Simulation summary

1. AlI₄ adsorbed on Al/Cu-terminated θ-CuAl₂(101): RPBE//rev-vdW-DF2 (remark: the same calculation in rev-vdW-DF2 missed its lab check) E_f [reference phases: Al(s), HI(g), H₂(g)] -4.11 eV
2. an N vacancy near the interface of SiO2 on the polar faces of Al0.25Ga0.75N, 3.9 Å into the Al0.25Ga0.75N from interface 1, the metal face, (0001), of Al0.25Ga0.75N against SiO2, at a site bonded to 2 Al + 2 Ga, Fermi level at the VBM of Al0.25Ga0.75N, against N2 molecules: HISS (remark: one site in one model; includes a wider rearrangement of the stack; not converged with the cell's size; an unsure charge correction; not checked against measurements) formation energy for a defect charge of +3 -0.52 eV
3. Al(CH₃)* on Al/Co-terminated CoAl(110) with 7.7 Al(CH₃)/nm² preadsorbed, slab cell with a surface area of 0.91 nm²: r²SCAN+rVV10//rev-vdW-DF2 (remark: the same calculation in rev-vdW-DF2 missed its lab check on clean surfaces; the slab's lower magnetic state isn't used) E_f [reference phases: Al(s), CH₄(g), H₂(g)] -0.16 eV, ΔE_ads relative to the clean surface (positive = weaker adsorption) 0.85 eV
4. one incorporated water molecule, molecular or as an OH pair, in amorphous In-Ga-O with atomic ratio In:Ga = 1:5, at a site beside a void where it rests at charge 0 as two hydroxyls, with O bonded to Ga at 1.94 Å, In at 2.18 Å, In at 2.62 Å, and O bonded to Ga at 2.06 Å, In at 2.15 Å, Fermi level at the conduction band minimum, against water vapour: hybrid DFT (HSE06) (remark: a learned potential made the glass; not checked against measurements, and a related check on crystals missed; without dispersion; one site in one model; includes a lasting rearrangement of the glass) energy of formation for charge state 0 -0.52 eV
5. single germanium vacancy near the boundary between SiO₂ and (001) Si₀.₅Ge₀.₅ pseudomorphically strained to silicon, d = 3.3 Å into Si₀.₅Ge₀.₅, interface 2, 2 Ge + 2 Si neighbours bonded to the site, E_F at VBM of Si₀.₅Ge₀.₅, Ge reference: HISS (remark: one site in one model; not checked against measurements) formation energy for a defect charge of 0 4.26 eV
6. adsorbed CH₂C(C)CH₂ on the Al-terminated ZrAl₃(110) slab in the D0₂₃ structure: r²SCAN+rVV10//rev-vdW-DF2 (remark: the same calculation in rev-vdW-DF2 missed its lab check) energy of formation from CH₄(g) and H₂(g) 4.62 eV
7. cyclo-CCHCH(O)CHCH_ads at the Rh(100) surface: optB88-vdW//rev-vdW-DF2 (remark: the same calculation in rev-vdW-DF2 missed its lab check) formation energy referenced to gas-phase H₂O, CH₄ and H₂ 5.22 eV
8. atomic H adsorbed on Si-terminated PtSi(011) (axes b < a < c) precovered with 5.1 H per nm², slab cell with a surface area of 1.58 nm²: RPBE//rev-vdW-DF2 (remark: the same calculation in rev-vdW-DF2 missed its lab check on clean surfaces) formation energy E_f with respect to gaseous H₂ 0.21 eV, ΔE_ads relative to the clean surface (positive = weaker adsorption) 0.80 eV
9. silicon vacancy near the interface of SiO₂ with the two polar faces of 4H-SiC in model 3, 5.8 Å into the 4H-SiC from interface 1, the Si face, (0001), of 4H-SiC against SiO2, at a site bonded to 4 C, Fermi level at the VBM of 4H-SiC, against Si: HISS (remark: one site in one model; the defect moves or rebonds away from this site; includes a wider rearrangement of the stack; not checked against measurements) formation energy for a defect charge of +1 5.31 eV
10. O vacancy in the vicinity of the a-SiO₂/a-La₂O₃ interface, layer: amorphous SiO₂, distance from interface 2: 5.8 Å, bonded atoms: 2 Si, Fermi level: VBM of a-La₂O₃, reference: O₂ molecules: HISS (remark: one site in one model; includes a wider rearrangement of the stack; not converged with the cell's size; an unsure charge correction; not checked against measurements) formation energy for a defect charge of +2 -0.71 eV
11. interstitial H near the interface of Si₃N₄ with Al₀.₂₅Ga₀.₇₅N of either polarity, 2.0 Å into the Al0.25Ga0.75N from interface 2, the N face, (000-1), of Al0.25Ga0.75N against Si3N4, bonded to 1 N at charge +1, bonded to 3 Al at charge -1, Fermi level at the VBM of Al0.25Ga0.75N, against H2 molecules: HISS (remark: one site in one model; not checked against measurements) formation energy for a defect charge of +1 -2.27 eV, formation energy for a defect charge of 0 2.83 eV, formation energy for a defect charge of -1 4.97 eV
12. atomic H adsorbed on Ru/Si-terminated CsCl-type RuSi(110) precovered with 12.3 H per nm², slab cell with a surface area of 0.97 nm²: r²SCAN+rVV10//rev-vdW-DF2 (remark: the same calculation in rev-vdW-DF2 missed its lab check on clean surfaces) formation energy E_f with respect to gaseous H₂ -0.15 eV, ΔE_ads relative to the clean surface (positive = weaker adsorption) 0.13 eV
13. Si-terminated TaSi₂(10-12) with 11.8 Si per nm² preadsorbed plus adsorbed atomic H, slab cell with a surface area of 1.53 nm²: optB88-vdW//rev-vdW-DF2 (remark: the same calculation in rev-vdW-DF2 missed its lab check on clean surfaces) formation energy E_f with respect to gaseous H₂ -0.60 eV, ΔE_ads relative to the clean surface (positive = weaker adsorption) -0.27 eV
14. SiHC(CH₃)(NCH₃)₂ adsorbed on the NiSi (010) facet terminated by nickel and silicon (b axis shortest, c axis longest): RPBE//rev-vdW-DF2 (remark: the same calculation in rev-vdW-DF2 missed its lab check) formation energy ΔE_f with respect to gaseous CH₄, NH₃, SiH₄ and H₂ 4.95 eV
15. Ta(NH3)Cp(CO)4 adsorbed on N-terminated ε-TaN(10-11): RPBE//rev-vdW-DF2 (remark: the same calculation in rev-vdW-DF2 missed its lab check) formation energy with Ta(s), CH₄(g), H₂O(g), NH₃(g) and H₂(g) as reference species 12.96 eV
16. interstitial H near the HfO₂/Ge(001) interface, 0.5 Å into the Ge from interface 2, the lower (001) face of Ge against HfO2, bonded to 1 O at charge +1, bonded to 1 O at charge -1, Fermi level at the VBM of Ge, against H2 molecules: HISS (remark: one site in one model; the H stays a proton, with its electrons on the stack's own atoms; its depth differs with its charge; not checked against measurements) formation energy for a defect charge of -1 0.47 eV
17. interstitial H near the interface of SiO2 on GaN(1-100), 5.3 Å into the GaN from interface 1, bonded to 1 N at charge +1, bonded to 3 Ga at charge -1, Fermi level at the VBM of GaN, against H2 molecules: DFT (r2SCAN) (remark: one site in one model; not checked against measurements) formation energy for a defect charge of 0 2.89 eV, formation energy for a defect charge of -1 4.27 eV
18. Sn_In point defect close to the interface of amorphous Al₂O₃ on amorphous In₃GaZn₂O₈, 2.4 Å into the amorphous In3GaZn2O8 from interface 1, at a site bonded to 5 O, Fermi level at the VBM of amorphous In3GaZn2O8, against grey Sn and tetragonal In: DFT (r2SCAN) (remark: one site in one model; not checked against measurements) formation energy for a defect charge of +1 -1.26 eV
19. Al(EtCp)Cl adsorbed on Al/Ru-terminated RuAl(110): RPBE//rev-vdW-DF2 (remark: the same calculation in rev-vdW-DF2 missed its lab check; an adsorbate's ring lies on the surface, and has nearly left its metal; some starts fell apart, so it may be short-lived) ΔE_f [Al(s), CH₄(g), HCl(g), H₂(g) reference] 5.82 eV
20. SiFN(CH3)2 adsorbed on Si/Ti-terminated Ti5Si3(0001): RPBE//rev-vdW-DF2 (remark: the same calculation in rev-vdW-DF2 missed its lab check; the program warned about an electronic state) ΔE_f (references: CH₄(g), NH₃(g), SiH₄(g), HF(g), H₂(g)) -0.08 eV
21. HCO adsorbed on Ru(0001) precovered with 1.3 (Cp) per nm², 1.59 nm² cell: optB88-vdW//rev-vdW-DF2 (remark: the same calculation in rev-vdW-DF2 missed its lab check on clean surfaces; an adsorbed state may be short-lived) formation energy referenced to gas-phase CH₄, H₂O and H₂ 1.07 eV
22. gallium vacancy in the vicinity of the interface between a pseudomorphic Al₀.₂₅Ga₀.₇₅N layer and GaN(0001), 1.6 Å into the Al0.25Ga0.75N from interface 1, the Ga face, (0001), of GaN against Al0.25Ga0.75N, at a site bonded to 4 N, Fermi level at the VBM of GaN, against α-Ga: HISS (remark: one site in one model; a broken-symmetry spin state; a hybrid's energy for a metal is a doubtful reference; not checked against measurements) formation energy for a defect charge of +1 6.68 eV
23. O-site F dopant in amorphous InGaZnO (In/Ga/Zn = 3/1/1), O site originally coordinated by Ga (1.87 Å) and three In (2.18, 2.25, 2.30 Å), E_F at the CBM, referenced to ½F₂ and ½O₂: DFT (r2SCAN) (remark: a learned potential made the glass; not checked against measurements; one site in one model) energy of formation for charge state +1 -1.03 eV
24. Ti(cyclo[CCHCHCHCHCH])(C6H6) adsorbed on Si/Ti-terminated C54-TiSi2(131) (axes a < b < c): rev-vdW-DF2 (remark: this method missed its lab check) E_f [reference phases: Ti(s), CH₄(g), H₂(g)] 9.89 eV